Simulation summary

According to r2SCAN, the point defect Sn_Al in NaAlSi (P4/nmm, #129) (1 in 8) has a density of states within about 0.4 eV of the Fermi energy of 0.121 states/eV per atom. At the PBEsol level, a neutral Fe interstitial in Zr2Fe (I4/mcm) (24-atom cell) shows a density of states within about 0.4 eV of the Fermi energy of 1.036 states/eV per atom. At the PBE level, the point defect V_Ir (q = 0) in IrCoAl₄ (P4/mmm, #123) (24-atom cell) shows a density of states within about 0.4 eV of the Fermi energy of 0.426 states/eV per atom. According to r2SCAN, a neutral La vacancy in LaGa2 (Cmmm) (under -2.4% of biaxial strain in the (11-20) plane, 24-atom cell) has a density of states within about 0.4 eV of the Fermi energy of 0.509 states/eV per atom. According to LDA, Se substituting for Sb in In2PSb (R3m) (1 in 7) has a density of states within about 0.4 eV of the Fermi energy of 0.141 states/eV per atom. According to r2SCAN, ThHfPd6 (P63/mmc) has a density of states within about 0.4 eV of the Fermi energy of 0.217 states/eV per atom and an energy of mixing ΔE_mix (reference states: ThPd₃ and HfPd₃, both in space group P63/mmc) of 33.15 meV per atom. At the PBEsol level, a neutral Hf vacancy in Hf2Ti5N7 (P-1) (28-atom cell) shows a density of states within about 0.4 eV of the Fermi energy of 0.351 states/eV per atom. According to PBEsol, YFe₂Si₂ (I4/mmm, #139) (remark: doubtful) has a density of states within about 0.4 eV of the Fermi energy of 0.835 states/eV per atom. At the rVV10 level, TiAl₃O₆ (R3, #146) (remark: doubtful) shows a density of states within about 0.4 eV of the Fermi energy of 0.322 states/eV per atom and a near-EF spin polarization of 96.83 %. At the r2SCAN level, Ge substituting for Al (site 2 of 3) in ZrAl3 (C2/m) (1 in 24) shows a density of states within about 0.4 eV of the Fermi energy of 0.259 states/eV per atom. According to rev-vdW-DF2, a neutral B interstitial in rock-salt HfN (Fm-3m) (32-atom cell) has a density of states within about 0.4 eV of the Fermi energy of 0.257 states/eV per atom. At the PBE level, the point defect Ga_Fe in L12 Pd₃Fe (Pm3̄m, #221) (1 in 8) shows a density of states within about 0.4 eV of the Fermi energy of 0.990 states/eV per atom, a near-EF spin polarization of -41.26 %, a total magnetic moment per cell of 30.18 μ_B and a largest atomic spin magnetic moment of 3.289 μ_B.